DFT results

PBEsol run on HfNbS4, neutral Nb-on-Hf antisite in a sheet, under +1% of biaxial strain in its plane, 36-atom cell finished: height between the outermost atoms = 3.163 Å, mean outward shift of the defect site's first shell of neighbours = -0.019 Å, largest shift of a host atom = 0.222 Å
PBE run on ordered GaSe0.5S0.5, neutral Se on the S site (Se_S) in a sheet, 36 atoms/cell finished: height between the outermost atoms = 4.929 Å, mean outward shift of the defect site's first shell of neighbours = 0.028 Å, largest shift of a host atom = 0.038 Å
PBE run on MoSSe, Cl-on-Se substitution (Cl_Se) in a sheet, doped with 14.3% chlorine finished: height between the outermost atoms = 3.241 Å, mean distance from the doped site to its 3 nearest neighbours = 2.530 Å, change in area per atom = -0.190 %
PBEsol run on CuAl2S4, neutral Cu monovacancy (V_Cu) in a sheet, 28 atoms/cell (remark: doubtful: a reported test of magnetic order or of stability may not show what is said of it) finished: height between the outermost atoms = 10.20 Å, mean outward shift of the defect site's first shell of neighbours = 0.734 Å, largest shift of a host atom = 2.477 Å
PBE+D3(BJ) run on trigonal IrAsI (P3m1, no. 156), two-dimensional crystal, 3-layer-thick film (remark: doubtful) finished: height between the outermost atoms = 13.62 Å
PBEsol run on HfSnSe4, In-on-Sn substitution (In_Sn) in a sheet, doped with 25% indium finished: height between the outermost atoms = 3.297 Å, mean distance from the doped site to its 6 nearest neighbours = 2.758 Å, change in area per atom = -0.379 %
PBE run on SnSSe, As-on-Se substitution (As_Se) in a sheet, doped with 14.3% arsenic finished: height between the outermost atoms = 3.198 Å, mean distance from the doped site to its 3 nearest neighbours = 2.723 Å, change in area per atom = -1.261 %
r2SCAN+D3(BJ) run on trigonal magnesium tetrahydroaluminate (P-3m1, no. 164), two-dimensional crystal, 2-layer-thick film finished: height between the outermost atoms = 12.48 Å
PBEsol run on W2MoS4Se2, neutral Se on the W site (Se_W) (next to 4 S and 2 Se) in a sheet, 27 atoms/cell finished: height between the outermost atoms = 3.400 Å, mean outward shift of the defect site's first shell of neighbours = 0.101 Å, largest shift of a host atom = 0.196 Å
LDA run on HfSSe, neutral S monovacancy (V_S) in a sheet, 36 atoms/cell finished: height between the outermost atoms = 3.224 Å, mean outward shift of the defect site's first shell of neighbours = 0.397 Å, largest shift of a host atom = 0.398 Å
PBE+D3(BJ) run on monoclinic SbVSe4 (P2/m, no. 10), two-dimensional crystal, 1-layer-thick film finished: height between the outermost atoms = 3.140 Å, lattice constant a = 3.534 Å, lattice constant b = 6.660 Å
PBE+D3(BJ) run on tetragonal silver(I) iodide (P4/nmm, no. 129), two-dimensional crystal, 2-layer-thick film (remark: doubtful) finished: height between the outermost atoms = 10.27 Å
PBEsol run on iridium dioxide, (001) surface slab, ≈10-Å-thick layer (remark: doubtful) finished: height between the outermost atoms = 7.883 Å
rev-vdW-DF2 run on brucite-type H2CoO2, two-dimensional crystal, 3-layer-thick film finished: height between the outermost atoms = 13.33 Å, mean spacing of the layers = 4.623 Å
PBE run on Sb2Se2Te, neutral Se monovacancy (V_Se) (3-fold site) in a sheet, +1.5% in-plane biaxial strain, 35-atom supercell finished: height between the outermost atoms = 6.845 Å, mean outward shift of the defect site's first shell of neighbours = 0.053 Å, largest shift of a host atom = 0.075 Å
PBEsol run on zirconium chloronitride, neutral Zr monovacancy (V_Zr) in a sheet, 24 atoms/cell finished: height between the outermost atoms = 6.255 Å, mean outward shift of the defect site's first shell of neighbours = 0.123 Å, largest shift of a host atom = 0.156 Å
PBEsol run on ZrTiSnSe6, neutral Se monovacancy (V_Se) (next to 2 Sn and 1 Ti) in a sheet, 27 atoms/cell finished: height between the outermost atoms = 3.555 Å, mean outward shift of the defect site's first shell of neighbours = 0.112 Å, largest shift of a host atom = 0.475 Å
PBEsol run on SnPtSe4, neutral Pt monovacancy (V_Pt) in a sheet, -2% in-plane biaxial strain, 36-atom supercell finished: height between the outermost atoms = 3.140 Å, mean outward shift of the defect site's first shell of neighbours = 0.053 Å, largest shift of a host atom = 0.340 Å
rVV10 run on Bi2In2As3Br3, neutral Br monovacancy (V_Br) (site 1 of 3) in a sheet, 20 atoms/cell finished: height between the outermost atoms = 7.699 Å, mean outward shift of the defect site's first shell of neighbours = -0.133 Å, largest shift of a host atom = 0.996 Å
PBE run on Bi2InSbTe3Se3, neutral Sb on the Bi site (Sb_Bi) (next to 4 Se and 2 Te) in a sheet, 20 atoms/cell finished: height between the outermost atoms = 7.340 Å, mean outward shift of the defect site's first shell of neighbours = -0.050 Å, largest shift of a host atom = 0.086 Å
LDA run on ordered PtS0.5Te0.5, neutral Te monovacancy (V_Te) in a sheet, 36 atoms/cell finished: height between the outermost atoms = 4.019 Å
PBEsol run on WTe2, Ta substituting for W in a sheet, 25% Ta finished: height between the outermost atoms = 3.755 Å, mean distance from the doped site to its 6 nearest neighbours = 2.769 Å, change in area per atom = 1.028 %
PBEsol run on molybdic oxide, Ta-on-Mo substitution (Ta_Mo) in a sheet, doped with 12.5% tantalum finished: height between the outermost atoms = 6.356 Å, mean distance from the doped site to its 5 nearest neighbours = 1.941 Å, change in area per atom = 0.718 %
PBE run on ordered Sn0.5Ge0.5S2, neutral S monovacancy (V_S) in a sheet, 24 atoms/cell finished: height between the outermost atoms = 3.156 Å, mean outward shift of the defect site's first shell of neighbours = -0.172 Å, largest shift of a host atom = 0.353 Å
PBEsol run on InGaSe2, Cd substituting for In in a sheet, 11.1% Cd finished: height between the outermost atoms = 5.116 Å, mean distance from the doped site to its 4 nearest neighbours = 2.606 Å, change in area per atom = 1.364 %
PBE run on Bi2Sb2SeS3Te2, neutral S-on-Sb antisite (3-fold site) in a sheet, 20-atom cell finished: height between the outermost atoms = 7.496 Å, mean outward shift of the defect site's first shell of neighbours = 0.135 Å, largest shift of a host atom = 0.853 Å
PBE run on TaMoSe4, Nb-on-Ta substitution (Nb_Ta) in a sheet, doped with 25% niobium finished: height between the outermost atoms = 3.366 Å, mean distance from the doped site to its 6 nearest neighbours = 2.597 Å, change in area per atom = -0.033 %
PBE run on tungsten(IV) selenide, neutral W monovacancy (V_W) in a sheet, 36 atoms/cell finished: height between the outermost atoms = 3.386 Å, mean outward shift of the defect site's first shell of neighbours = 0.008 Å, largest shift of a host atom = 0.067 Å
PBEsol run on MoReS4, neutral Mo monovacancy (V_Mo) in a sheet, 36 atoms/cell finished: height between the outermost atoms = 3.172 Å, mean outward shift of the defect site's first shell of neighbours = -0.051 Å, largest shift of a host atom = 0.173 Å
LDA run on Sb2Se3, I substituting for Se (site 1 of 3) in a sheet, 8.33% I finished: height between the outermost atoms = 5.748 Å, mean distance from the doped site to its 5 nearest neighbours = 3.261 Å, change in area per atom = 7.783 %
PBEsol run on VWS2Se2, Fe-on-W substitution (Fe_W) in a sheet, doped with 16.7% iron (remark: doubtful) finished: height between the outermost atoms = 3.155 Å, mean distance from the doped site to its 6 nearest neighbours = 2.325 Å, change in area per atom = -1.113 %
PBE run on ordered GaTe0.5Se0.5, neutral Ga monovacancy (V_Ga) (next to 1 Ga and 3 Se) in a sheet, 64 atoms/cell finished: height between the outermost atoms = 5.004 Å, mean outward shift of the defect site's first shell of neighbours = -0.598 Å, largest shift of a host atom = 1.554 Å